DFT results

We ran r2SCAN+rVV10 on a freestanding HfO2 membrane with (101) faces and 6 cation layers, derived from the tetragonal P42/nmc polymorph (indexed on a 3.6 × 3.6 × 5.2 Å cell, with 2 H2O taken up on each face, doped with 2 La for Hf and 1 O vacancy per 45 Å² cell, dopants in the second cation layer at the face with the lower vacuum level before doping) (remark: not checked against measurements; sensitive to the arrangement of H; the k-mesh can miss a band edge) and found that its surface ionization energy, face with the higher undoped-film vacuum level is 6.91 eV, its ionization potential, face with the lower vacuum level before doping is 6.63 eV, its EA of the face with the higher vacuum level before doping is 2.76 eV, its EA, face with the lower undoped vacuum level is 2.48 eV and its computed Eg (counting any surface states) is 4.15 eV.
We ran one-shot HSE06 on r2SCAN+rVV10 orbitals and geometries on a freestanding Hf0.5Zr0.5O2 membrane with (101) faces and 6 cation layers, derived from the tetragonal P42/nmc polymorph (indexed on a 3.6 × 3.6 × 5.2 Å cell, Hf and Zr in alternate planes, bare, 1 Ba for Hf and 1 O vacancy per 45 Å² cell, dopants in the outermost cation layer) (remark: not checked against measurements; the doped film is only metastable; the k-mesh can miss a band edge) and found that its ionisation energy I for the face near the dopant sites is 6.44 eV, its far-side ionization potential (IP) is 7.68 eV, its electron affinity (EA) at the face closest to the dopants is 1.01 eV, its electron affinity of the far surface is 2.26 eV and its computed Eg (counting any surface states) is 5.42 eV.
We ran r2SCAN+rVV10 on a free-standing (100) film of 6 cation layers cut from polar orthorhombic (Pca21) Hf0.5Zr0.5O2 (polar axis c, Hf and Zr in alternate planes, 1×2 cell, bare, doped with 2 Sm for Hf and 1 O vacancy per 51 Å² cell, dopants in the outermost cation layer at the face with the lower vacuum level before doping) (remark: not checked against measurements; the doped film is only metastable; the k-mesh can miss a band edge; 4f levels left out) and found that its surface ionization energy, face with the higher undoped-film vacuum level is 7.59 eV, its ionization potential, face with the lower vacuum level before doping is 6.04 eV, its EA of the face with the higher vacuum level before doping is 3.63 eV, its EA, face with the lower undoped vacuum level is 2.09 eV and its computed Eg (counting any surface states) is 3.96 eV.
When a free-standing (0001) film of 4 cation layers cut from hexagonal (P-3m1) La2O3 (indexed on a 3.9 × 3.9 × 6.1 Å cell, 2×2 cell, with 1 NH3 taken up on each face per 53 Å² cell) is calculated with HSE06 on r2SCAN+rVV10 geometries (remark: this method missed its lab check; sensitive to the arrangement of H; the k-mesh can miss a band edge), the IE from the bulk valence band edge (two-face mean) is 5.19 eV.
When a (001) slab in vacuum with 3 cation layers cleaved from bulk α-PbO2-type SnO2 (space group Pbcn) (indices based on a 4.7 × 5.7 × 5.2 Å unit cell, bare surfaces) is calculated with HSE06 on r2SCAN+rVV10 geometries (remark: not checked against measurements; the k-mesh can miss a band edge), the VBM depth below the mean vacuum level of the two faces is 8.32 eV, the average electron affinity (EA) of the top and bottom surfaces is 6.14 eV and the computed Eg (counting any surface states) is 2.18 eV.
When a free-standing (100) slab of polar orthorhombic (Pca21) HfO2 with 6 cation layers (scandium substituted for hafnium in the outermost cation layer, 2 Sc and 1 oxygen vacancy per 51 Å² (1×2) cell, bare surfaces, polar axis along c) is calculated with r2SCAN+rVV10 (remark: not checked against measurements; the k-mesh can miss a band edge), the ionisation energy I for the face near the dopant sites is 7.25 eV, the far-side ionization potential (IP) is 7.67 eV, the electron affinity (EA) at the face closest to the dopants is 3.00 eV, the electron affinity of the far surface is 3.42 eV and the computed Eg (counting any surface states) is 4.25 eV.
When a (001) slab in vacuum with 2 cation layers cleaved from bulk α-PbO2-type TiO2 (space group Pbcn) (indices based on a 4.5 × 5.5 × 4.9 Å unit cell, bare surfaces) is calculated with r2SCAN+rVV10 (remark: not checked against measurements; the film left that phase as it relaxed, and what it became depends on the search; the k-mesh can miss a band edge), the VBM depth below the mean vacuum level of the two faces is 8.98 eV, the average electron affinity (EA) of the top and bottom surfaces is 5.25 eV and the computed Eg (counting any surface states) is 3.73 eV.
When a free-standing (100) slab of polar orthorhombic (Pca21) ZrO2 with 6 cation layers (polar axis c, 1×2 cell, bare, doped with 1 Ta for Zr and 1 N for O per 51 Å² cell, dopants in the middle layers) is calculated with r2SCAN+rVV10 (remark: not checked against measurements; the doped film is only metastable; the k-mesh can miss a band edge), the VBM depth below the mean vacuum level of the two faces is 7.55 eV, the average electron affinity (EA) of the top and bottom surfaces is 3.64 eV and the computed Eg (counting any surface states) is 3.91 eV.
We ran one-shot HSE06 on r2SCAN+rVV10 orbitals and geometries on a freestanding ZrO2 membrane with (101) faces and 6 cation layers, derived from the tetragonal P42/nmc polymorph (Miller indices referred to the 3.6 × 3.6 × 5.2 Å cell, unpassivated, 1 Ce_Zr per 45 Å² surface cell, dopants in the middle layers) (remark: not checked against measurements; the k-mesh can miss a band edge) and found that its VBM depth below the mean vacuum level of the two faces is 7.88 eV, its average electron affinity (EA) of the top and bottom surfaces is 3.24 eV and its computed Eg (counting any surface states) is 4.65 eV.
We ran one-shot HSE06 on r2SCAN+rVV10 orbitals and geometries on a substrate-free ZrO2 film 6 cation layers thick, cut parallel to the (001) plane of the antipolar Pbca crystal (Miller indices referred to the 10.1 × 5.3 × 5.1 Å cell, unpassivated, 1 Ge_Zr per 53 Å² surface cell, dopants in the middle layers) (remark: not checked against measurements; the k-mesh can miss a band edge) and found that its ionization potential (IP) at the face with the higher vacuum level is 7.84 eV, its ionization potential (IP) at the face with the lower vacuum level is 7.70 eV, its electron affinity (E_vac − EC), higher-E_vac face is 2.81 eV, its depth of the conduction band minimum below the lower of the two surface vacuum levels is 2.66 eV and its computed Eg (counting any surface states) is 5.03 eV.
We ran HSE06 on r2SCAN+rVV10 geometries on a free-standing (100) film of 3 cation layers cut from polar orthorhombic (Pca21) ZrO2 (polar axis c, bare) (remark: not checked against measurements; it may have no barrier to the lower form; only metastable; the k-mesh can miss a band edge) and found that its ionization potential (IP) at the face with the higher vacuum level is 8.13 eV, its ionization potential (IP) at the face with the lower vacuum level is 7.86 eV, its electron affinity (E_vac − EC), higher-E_vac face is 3.42 eV and its depth of the conduction band minimum below the lower of the two surface vacuum levels is 3.15 eV.
We ran r2SCAN+rVV10 on a free-standing (001) film of 6 cation layers cut from monoclinic (P21/c) Hf0.5Zr0.5O2 (Hf and Zr in alternate planes, 2×1 cell, bare, doped with 1 Y for Hf and 1 interstitial H per 53 Å² cell, dopants in the middle layers) (remark: not checked against measurements; the k-mesh can miss a band edge) and found that its surface ionization energy, face with the higher undoped-film vacuum level is 7.52 eV, its ionization potential, face with the lower vacuum level before doping is 7.33 eV, its EA of the face with the higher vacuum level before doping is 3.58 eV, its EA, face with the lower undoped vacuum level is 3.39 eV and its computed Eg (counting any surface states) is 3.94 eV.
When a free-standing (101) slab of polar orthorhombic (Pca21) Hf0.5Zr0.5O2 with 8 cation layers (P ∥ c, alternating Hf/Zr planes, 3 HF(ads)/37 Å² on each face) is calculated with one-shot HSE06 on r2SCAN+rVV10 orbitals and geometries (remark: this method missed its lab check; it may have no barrier to the lower form; sensitive to the arrangement of H; only metastable; the k-mesh can miss a band edge), the IP (bulk VBM, P⁺ surface) is 6.74 eV and the ionization energy from the bulk VBM at the negative polar surface is 9.22 eV.
We ran r2SCAN+rVV10 on a free-standing (001) slab of polar orthorhombic (Pca21) Hf0.5Zr0.5O2 with 6 cation layers (polarization along c, alternating Hf and Zr planes, 1×2 surface cell, 2 × (OH⁻ on +P, H⁺ on −P), 2 Dy on Hf sites and 1 O vacancy per 53 Å² cell, dopants in the surface cation layer on the +P side) (remark: not checked against measurements; includes a lasting rearrangement of the host; sensitive to the arrangement of H; the k-mesh can miss a band edge; 4f levels left out) and found that its ionization energy (IE) of the surface toward which the polarization points is 6.45 eV, its ionization potential (IP) of the negative polar face is 5.67 eV, its electron affinity (EA) on the face with positive polarisation charge is 2.46 eV, its χ (P⁻ surface) is 1.68 eV and its computed Eg (counting any surface states) is 3.99 eV.
We ran HSE06 on r2SCAN+rVV10 geometries on a free-standing (010) film of 6 cation layers cut from polar orthorhombic (Pmn21) HfO2 (indexed on a 3.4 × 5.1 × 3.8 Å cell, with 2 H2O taken up on each face per 26 Å² cell) (remark: this method missed its lab check; sensitive to the arrangement of H; the k-mesh can miss a band edge) and found that its IE from the bulk valence band edge (two-face mean) is 7.22 eV.
We ran one-shot HSE06 on r2SCAN+rVV10 orbitals and geometries on an isolated slab with 6 metal-atom layers built from bulk P21/c Hf0.5Zr0.5O2 in the (001) orientation (Hf and Zr in alternate planes, 2×1 cell, bare, doped with 1 Ti for Hf per 53 Å² cell, dopants in the middle layers) (remark: not checked against measurements; the k-mesh can miss a band edge) and found that its surface ionization energy, face with the higher undoped-film vacuum level is 8.65 eV, its ionization potential, face with the lower vacuum level before doping is 8.10 eV, its EA of the face with the higher vacuum level before doping is 3.72 eV, its EA, face with the lower undoped vacuum level is 3.17 eV and its computed Eg (counting any surface states) is 4.93 eV.
When an isolated slab with 6 metal-atom layers built from bulk P21/c ZrO2 in the (-111) orientation (with 2 H2O taken up on each face, doped with 1 Si for Zr per 44 Å² cell, dopants in the outermost cation layer) is calculated with one-shot HSE06 on r2SCAN+rVV10 orbitals and geometries (remark: not checked against measurements; includes a lasting rearrangement of the host; sensitive to the arrangement of H; the k-mesh can miss a band edge), the ionisation energy I for the face near the dopant sites is 8.11 eV, the far-side ionization potential (IP) is 7.35 eV, the electron affinity (EA) at the face closest to the dopants is 2.70 eV, the electron affinity of the far surface is 1.94 eV and the computed Eg (counting any surface states) is 5.41 eV.
We ran r2SCAN+rVV10 on an isolated TiO2(101) slab of 6 cation layers cleaved from bulk anatase (I41/amd) (unpassivated slab, 2×1 in-plane supercell, 2 Sm in place of Ti and 1 missing O per 39 Å², dopants in the second cation plane) (remark: not checked against measurements; the k-mesh can miss a band edge; 4f levels left out) and found that its ionisation energy I for the face near the dopant sites is 7.13 eV, its far-side ionization potential (IP) is 7.70 eV, its electron affinity (EA) at the face closest to the dopants is 4.43 eV, its electron affinity of the far surface is 5.00 eV and its computed Eg (counting any surface states) is 2.70 eV.
We ran r2SCAN+rVV10 on a free-standing (111) slab of polar orthorhombic (Pca21) Hf0.5Zr0.5O2 with 6 cation layers (polar axis c, Hf and Zr in alternate planes, with 1 × (OH⁻ added on the positive face and H⁺ added on the negative face), doped with 2 La for Hf and 1 O vacancy per 45 Å² cell, dopants in the middle layers) (remark: not checked against measurements; the doped film is only metastable; sensitive to the arrangement of H; the k-mesh can miss a band edge) and found that its ionization energy (IE) of the surface toward which the polarization points is 6.59 eV, its ionization potential (IP) of the negative polar face is 5.94 eV, its electron affinity (EA) on the face with positive polarisation charge is 2.55 eV, its χ (P⁻ surface) is 1.91 eV and its computed Eg (counting any surface states) is 4.04 eV.
When an isolated slab with 6 metal-atom layers built from bulk P21/c HfO2 in the (001) orientation (1 Y (on Hf) + 1 H (interstitial) per 53 Å² 2×1 cell, clean faces, dopants in the first cation layer) is calculated with one-shot HSE06 on r2SCAN+rVV10 orbitals and geometries (remark: not checked against measurements; the k-mesh can miss a band edge), the ionisation energy I for the face near the dopant sites is 7.52 eV, the far-side ionization potential (IP) is 8.17 eV, the electron affinity (EA) at the face closest to the dopants is 2.13 eV, the electron affinity of the far surface is 2.77 eV and the computed Eg (counting any surface states) is 5.39 eV.
We ran one-shot HSE06 on r2SCAN+rVV10 orbitals and geometries on an unsupported (0001) slab of corundum-type α-Al2O3 (space group R-3c) containing 7 cation layers (clean 2×2 slab cell, 1 Sc replacing Al per 78 Å² cell, dopants one cation layer below the surface, indices w.r.t. the 4.8 × 4.8 × 13.0 Å cell) (remark: not checked against measurements; the k-mesh can miss a band edge) and found that its ionisation energy I for the face near the dopant sites is 7.35 eV, its far-side ionization potential (IP) is 7.47 eV, its electron affinity (EA) at the face closest to the dopants is 1.19 eV, its electron affinity of the far surface is 1.31 eV and its computed Eg (counting any surface states) is 6.16 eV.
When an unsupported (0001) slab of corundum-type α-Al2O3 (space group R-3c) containing 7 cation layers (indexed on a 4.8 × 4.8 × 13.0 Å cell, 2×2 cell, bare, doped with 2 N for O and 1 O vacancy per 78 Å² cell, dopants in the middle layers) is calculated with r2SCAN+rVV10 (remark: not checked against measurements; the k-mesh can miss a band edge), the VBM depth below the mean vacuum level of the two faces is 5.22 eV, the average electron affinity (EA) of the top and bottom surfaces is 2.17 eV and the computed Eg (counting any surface states) is 3.06 eV.
When free-standing rs-MgO(100) (bulk space group Fm-3m, thickness of 7 cation layers) (p(3×3), clean surfaces, 1 Be on Mg sites per 79 Å², dopants in the central layers) is calculated with r2SCAN+rVV10 (remark: not checked against measurements; the k-mesh can miss a band edge), the ionization potential (IP) at the face with the higher vacuum level is 5.49 eV, the ionization potential (IP) at the face with the lower vacuum level is 5.16 eV, the electron affinity (E_vac − EC), higher-E_vac face is 1.51 eV, the depth of the conduction band minimum below the lower of the two surface vacuum levels is 1.19 eV and the computed Eg (counting any surface states) is 3.98 eV.
We ran one-shot HSE06 on r2SCAN+rVV10 orbitals and geometries on a free-standing (001) slab of polar orthorhombic (Pca21) HfO2 with 6 cation layers (polar axis along c, 1×2 cell of 52 Å² with 1 Mg on Hf sites in the middle layers, 1 O vacancy, and 2 each of OH⁻ added on the positive face and H⁺ on the negative face) (remark: not checked against measurements; the doped film is only metastable; includes a lasting rearrangement of the host; sensitive to the arrangement of H; the k-mesh can miss a band edge) and found that its ionization potential (IP) of the negative polar face is 7.66 eV, its electron affinity (EA) on the face with positive polarisation charge is 1.99 eV and its χ (P⁻ surface) is 2.23 eV.
When an unsupported w-AlN(0001) film (P6_3mc, 7 cation layers) (2×2 supercell, 3 OH⁻ added on the face P points toward and 3 H⁺ on the opposite face, 1 substitutional Lu_Al per 33 Å² in the outermost cation layer of the face P points toward) is calculated with one-shot HSE06 on r2SCAN+rVV10 orbitals and geometries (remark: not checked against measurements; includes a lasting rearrangement of the host; sensitive to the arrangement of H; the k-mesh can miss a band edge; 4f levels left out), the ionization energy (IE) of the surface toward which the polarization points is 5.55 eV, the ionization potential (IP) of the negative polar face is 3.91 eV, the electron affinity (EA) on the face with positive polarisation charge is 2.45 eV, the χ (P⁻ surface) is 0.82 eV and the computed Eg (counting any surface states) is 3.10 eV.
When c-CeO2(111) (fluorite, Fm-3m, free-standing slab, 5 cation layers) (NH3 coverage of 3 per 51 Å² on each side) is calculated with one-shot HSE06 on r2SCAN+rVV10 orbitals and geometries (remark: not checked against measurements; some molecules are loosely bound and turn easily; sensitive to the arrangement of H; the k-mesh can miss a band edge), the VBM depth below the mean vacuum level of the two faces is 5.71 eV.
We ran one-shot HSE06 on r2SCAN+rVV10 orbitals and geometries on an isolated slab with 6 metal-atom layers built from bulk P21/c ZrO2 in the (001) orientation (1 Ti_Zr in a bare 2×1 cell of 54 Å², dopants in the first cation layer) (remark: not checked against measurements; the k-mesh can miss a band edge) and found that its ionisation energy I for the face near the dopant sites is 8.77 eV, its far-side ionization potential (IP) is 8.86 eV, its electron affinity (EA) at the face closest to the dopants is 3.25 eV, its electron affinity of the far surface is 3.34 eV and its computed Eg (counting any surface states) is 5.53 eV.
We ran r2SCAN+rVV10 on a freestanding ZrO2 membrane with (101) faces and 6 cation layers, derived from the tetragonal P42/nmc polymorph (hkl for a 3.6 × 3.6 × 5.2 Å cell, bare, 2 × (Zr → Nd) and 1 V_O per 45 Å² cell, dopants mid-slab) (remark: not checked against measurements; the doped film is only metastable; the k-mesh can miss a band edge; 4f levels left out) and found that its ionization potential (IP) at the face with the higher vacuum level is 7.15 eV, its ionization potential (IP) at the face with the lower vacuum level is 6.62 eV, its electron affinity (E_vac − EC), higher-E_vac face is 3.34 eV, its depth of the conduction band minimum below the lower of the two surface vacuum levels is 2.81 eV and its computed Eg (counting any surface states) is 3.82 eV.
When an isolated slab with 6 metal-atom layers built from bulk P21/c ZrO2 in the (001) orientation (dopants in the second cation layer: 1 Sn for Zr in a bare 2×1 cell of 54 Å²) is calculated with one-shot HSE06 on r2SCAN+rVV10 orbitals and geometries (remark: not checked against measurements; the k-mesh can miss a band edge), the ionisation energy I for the face near the dopant sites is 8.81 eV, the far-side ionization potential (IP) is 8.68 eV, the electron affinity (EA) at the face closest to the dopants is 3.61 eV, the electron affinity of the far surface is 3.47 eV and the computed Eg (counting any surface states) is 5.21 eV.